Simulation summary

r²SCAN run on Ni3Cu4 [I4/mmm], at 4 GPa finished: density of states within about 0.2 eV of the Fermi energy = 0.739 states/eV per atom, spin polarization near E_F = -40.64 %, maximum spin magnetic moment on a single atom = 0.556 Bohr magnetons
PBE+D3 run on Ga5InS2Se4 [Cm, monoclinic] finished: CBM effective mass = 0.13 m_e
PBE run on AlGa5N3Sb3 [Pm, monoclinic] finished: length of lattice vector a = 7.838 Å, b lattice parameter = 3.262 Å, lattice constant c = 10.80 Å, ρ_calc = 4.747 g/cm3, avg. NN distance r_NN = 2.177 Å, conventional unit-cell parameter β = 97.37 degrees
SevenNet-l3i5 (machine-learned potential) run on Co2GePt [Fm-3m, cubic] (remark: without LO-TO splitting) finished: ω_max(Γ) = 229 1/cm
PBE run on O5Ta2 [Pmm2, orthorhombic], +3% isotropic strain within the (100) plane finished: total energy per atom referenced to zero strain = 27.66 meV/atom, mean in-plane stress (negative in compression) = 9.688 GPa
PBEsol run on YSc2AlN4 [P2/m], -4.5% uniaxial strain along [010] finished: maximum first-shell bond length around scandium = 2.301 Å, ⟨ε_⊥⟩ = 1.188 %
PBE run on ordered CoS0.5Se0.5 [P2_1/m, monoclinic] finished: ρ_calc = 5.763 g/cm3, avg. NN distance r_NN = 2.203 Å, length of lattice vector a = 5.745 Å, b lattice parameter = 3.307 Å, lattice constant c = 7.076 Å, conventional unit-cell parameter β = 101.1 degrees
PBE run on O10Ta3V [Pm, monoclinic], +1.6% biaxial strain in (001), no Poisson relaxation (remark: doubtful) finished: CBM effective mass = 3.10 m_e
PBE+U run on spinel GeNi2O4 finished: ΔE_f = -1.7 eV per atom
PET-OMAD-S (machine-learned potential) run on MoN5Ti4 [C2/m, monoclinic], -3% isotropic strain within the (001) plane finished: total energy per atom referenced to zero strain = 26.35 meV/atom, mean in-plane stress (negative in compression) = -15.77 GPa
PBE run on LaNaO6Zr2 [P4/mmm, tetragonal] finished: polycrystalline shear modulus in the Voigt-Reuss-Hill approximation = 75.30 GPa, aggregate Young's modulus Y (VRH) = 194.8 GPa, elastic modulus C11 = 291.5 GPa, elastic modulus C12 = 62.68 GPa, elastic modulus C13 = 98.92 GPa
vdW-DF-C09 run on INaSiSr2 [P4mm, tetragonal], under +4.5% shear between [100] and [001] finished: lowest optical phonon frequency at Γ (imaginary shown as negative) = 41.99 1/cm
PET-OMat-S (machine-learned potential) run on WCoGe [P-62m] finished: lowest optical phonon frequency at Γ (imaginary shown as negative) = 75.81 1/cm
PBE+D4 run on HgO [P3221] finished: total-energy difference E − E_Pnma = 1.08 meV/atom
PBE run on hexagonal close-packed Rh, uniaxial strain ∥ [0001]: -1% finished: ⟨ε_⊥⟩ = 0.321 %
rev-vdW-DF2 run on InB7N8 [Amm2], at 1 GPa finished: volume per atom = 10 Å^3/atom